DFT-PBEsol predicts that Ba2CoCuO6 (P-3m1, #164) (-4.5% uniaxial strain along [0001]) (remark: doubtful) has a largest single-site spin moment (m_max) of 0.600 μ_B, a strain energy per atom of 17.83 meV/atom and a uniaxial stress (tension positive) of -11.53 GPa.
SevenNet-0 (machine-learned potential) predicts that MgZnGa4O8 (F-43m, #216) (remark: without LO-TO splitting) has a maximum zone-center phonon frequency (no LO-TO splitting) of 658 cm⁻¹.
PBE+D3(BJ) predicts that W3VS6Se2 (Imm2, #44) has a mean atomic volume of 18 Å³ per atom.
DFT-r2SCAN predicts that MgO (at 3 GPa) has a lattice constant a of 4.172 Å, a D_calc of 3.687 g/cm^3, a nearest-neighbor distance averaged over all atoms of 2.086 Å, a shortest center-to-vertex distance in the O coordination polyhedron of 2.086 Å, a maximum first-shell O–neighbour separation r_max of 2.086 Å and a volume change of -1.636 %. Measurements on MgO (Fm-3m) at ambient pressure find a density of 3.58 g/cm³ (Irtran 5). Measurements on MgO (rocksalt, Fm-3m) at ambient pressure find a = 4.216 Å (bulk crystal).
rev-vdW-DF2 predicts that FeI2 (P-3m1, #164) has a mean atomic volume of 30 Å³ per atom.
DFT-PBE gives Ag3Cu3In2 (Pmm2, #25) a mean atomic volume of 17 Å³ per atom.
PET-MAD-S 1.6 (machine-learned potential) gives Pb2SnSe2Te (I4mm) (-0.75% uniaxial strain along [100]) a strain energy per atom of 0.210 meV/atom and a uniaxial stress (tension positive) of -0.291 GPa.
SevenNet-l3i5 (machine-learned potential) predicts that hcp Nb (P63/mmc, #194) has a minimum optical phonon frequency ω_min at the Γ point (imaginary modes negative) of 62.62 cm⁻¹.